Simulation summary

[harmonic transition-state theory on rev-vdW-DF2] formation of Rh(CH3C(O)CHC(CH2)O)(acac)* and OH* from Rh(acac)2* and O* on Rh(100), acac: acetylacetonate (remark: this method missed its lab check on barriers): log10 of the forward reaction rate per site in s⁻¹ at unit coverages and 200 °C = 4.9, log10 of the forward reaction rate per site in s⁻¹ at unit coverages and 300 °C = 6.1, log10 of the forward reaction rate per site in s⁻¹ at unit coverages and 400 °C = 7.0, log10 of the site-normalized backward rate constant in s⁻¹ at unit coverages, 300 °C = 3.5
[harmonic transition-state theory on r2SCAN+rVV10//rev-vdW-DF2] the reaction CH3CH2OH* → CH2CH2OH* + H* on Ir(111) precovered with 1.9 hfac per nm², 1.61 nm² cell, hfac: hexafluoroacetylacetonate (remark: the same calculation in rev-vdW-DF2 missed its lab check on clean surfaces' barriers): lg(k_fwd/s⁻¹) at 200 °C = 6.9, lg(k_fwd/s⁻¹) at 300 °C = 7.9, lg(k_fwd/s⁻¹) at 400 °C = 8.6, log10 of the site-normalized backward rate constant in s⁻¹ at unit coverages, 300 °C = 6.6
[harmonic transition-state theory on r2SCAN+rVV10//rev-vdW-DF2] elementary step Ru(CH3C(O)CHC(CH2)O)(acac)2* -> Ru(acac)2* + CH3C(O)CHC(CH2)O* over Ru(10-11), acac: acetylacetonate (remark: the same calculation in rev-vdW-DF2 missed its lab check on barriers; close to its periodic image, so may depend on the cell's size): lg(k_fwd/s⁻¹) at 200 °C = 1.7, lg(k_fwd/s⁻¹) at 300 °C = 3.9, lg(k_fwd/s⁻¹) at 400 °C = 5.4
[harmonic transition-state theory on RPBE//rev-vdW-DF2] reaction MoCp(CO)2(NO)* + O* → Mo(cyclo[CCHCHCHCH])(CO)2(NO)* + OH* on Mo(321) precovered with 10.8 O per nm², surface cell area 1.67 nm² (remark: may be too fast, as any rise to the separated fragments isn't counted): log10 of the forward reaction rate per site in s⁻¹ at unit coverages and 200 °C = -13.5, log10 of the forward reaction rate per site in s⁻¹ at unit coverages and 300 °C = -8.9, log10 of the forward reaction rate per site in s⁻¹ at unit coverages and 400 °C = -5.6
[harmonic transition-state theory on optB88-vdW//rev-vdW-DF2] H elimination from adsorbed SiH4 to adsorbed SiH3 on Si-terminated CoSi2(111) carrying 3.4 EtCp/nm², surface cell area 1.49 nm² (remark: the same calculation in rev-vdW-DF2 missed its lab check on clean surfaces' barriers; the layer has a lower arrangement that the search missed; the barrier may be too high, as the path starts above the reactants' lowest state; DFT didn't follow the whole path): lg(k_fwd/s⁻¹) at 200 °C = 2.8, lg(k_fwd/s⁻¹) at 300 °C = 4.2, lg(k_fwd/s⁻¹) at 400 °C = 5.1, log10 of the reactive sticking coefficient at 300 °C, neglecting site blocking by the layer = -7.1
[harmonic transition-state theory on r2SCAN+rVV10//rev-vdW-DF2] surface reaction Ti(CH2)(CH3)* → Ti(CH3)* + CH2* on C54 TiSi2(131) (Si/Ti termination, a < b < c setting) (remark: the same calculation in rev-vdW-DF2 missed its lab check on barriers; the saddle has no imaginary mode on a rigid slab): lg(k_fwd/s⁻¹) at 200 °C = 4.4, lg(k_fwd/s⁻¹) at 300 °C = 5.7, lg(k_fwd/s⁻¹) at 400 °C = 6.7, log10 of the site-normalized backward rate constant in s⁻¹ at unit coverages, 300 °C = 9.1
[harmonic transition-state theory on RPBE//rev-vdW-DF2] surface reaction MoO2Br2* + SiCl3* → MoO2Br* + SiBrCl3* on the mixed Mo/Si-terminated (110) surface of tetragonal MoSi2: log10 of the forward reaction rate per site in s⁻¹ at unit coverages and 200 °C = 4.7, log10 of the forward reaction rate per site in s⁻¹ at unit coverages and 300 °C = 6.2, log10 of the forward reaction rate per site in s⁻¹ at unit coverages and 400 °C = 7.2, log10 of the site-normalized backward rate constant in s⁻¹ at unit coverages, 300 °C = 9.0